First-principles data

| crystal | space group | method | formation energy per atom [eV/atom] |
|---|---|---|---|
| KCuF₄ | P4/mbm | r2SCAN+rVV10 | -2.2 |
| MnNi₆GeTe | Amm2 | r2SCAN+rVV10 | -0.2 |